Computed values

At the r2SCAN+rVV10 level, orthorhombic Ce2KS6 (Immm, orthorhombic) shows a volume of 25.0 Å³ per atom.
According to r2SCAN, Ce3CdAlS7 (P63) has a volume of 23.1 Å³ per atom.
At the r2SCAN level, triclinic MnRbS3Ti (P-1, triclinic) shows a volume of 22.7 Å³ per atom.
According to r2SCAN, monoclinic Ag3F8Zn2 (C2/m, monoclinic) has a volume of 14.5 Å³ per atom.
At the r2SCAN level, Ta7Fe6 (R-3m) shows a volume of 14.8 Å³ per atom.
At the r2SCAN level, orthorhombic Ca2LiN4Tc (Pmn2_1, orthorhombic) shows a volume of 15.3 Å³ per atom.
According to r2SCAN, Y2Pt12Si7 (P-3) has a volume of 15.8 Å³ per atom.
At the r2SCAN level, tetragonal CaGa4Sc3 (P4/mmm, tetragonal) shows a volume of 19.8 Å³ per atom.